Calculated properties

* the aqueous cleavage of the Si-N bond of SiCl(OH)2-NHSiH3 (a cluster model of nitride with leftover Cl) by H3PO4 with H3O⁺, 3 further explicit waters, etchant at 1 mol/L, its parts already together, associative path: ωB97M-V/SMD//B3LYP-D4 (remark: this method missed its lab check) Gibbs energy of the reactant complex relative to the separated reactants (25 °C) 27.9 kJ/mol, Gibbs energy of the first transition state relative to the separated reactants (Si-O forms, 25 °C) 32.8 kJ/mol, Gibbs energy of the intermediate relative to the separated reactants (adduct, 25 °C) 5.6 kJ/mol, Gibbs energy of the second transition state relative to the separated reactants (Si-N breaks, 25 °C) 28.2 kJ/mol, Gibbs energy of the product complex relative to the separated reactants (25 °C) -33.7 kJ/mol
* In-Ga-Zn oxide (amorphous, 1:4:1 metal atomic ratio), O atom (bonded to 1 In and 2 Ga at 1.80 to 2.16 Å), defect-free, quenched sample 8: LAK on r2SCAN geometries (remark: such values missed their lab check; a learned potential made the glass) quadrupole coupling C_Q of ¹⁷O 5.18 MHz
* diamond-cubic Ge (Fd-3m), In on Ge's site next to N on Ge's site, at the measured lattice, charge 0, C3v symmetry, local vibrational mode: the 2nd highest of 2: DFT (r2SCAN) share of the mode's kinetic energy (on the defect's N) 0.93, angle of the motion from a ⟨111⟩ direction (for the defect's N) 0 degrees
* GaN, B–Be defect pair (B$_{\mathrm{Ga}}$–Be$_{\mathrm{Ga}}$), charge 0, spin 1/2, about Cs symmetry, nucleus: Ga with 4 N at 1.94 to 1.98 Å, 4.02 Å from the atom with the most spin, mean of 2 alike: PBEsol on HSE06 geometries (remark: the isotropic part lacks core polarization) isotropic ⁶⁹Ga hyperfine coupling a 3.63 MHz, axial ⁶⁹Ga hyperfine coupling b (A∥ = a + 2b) 3.25 MHz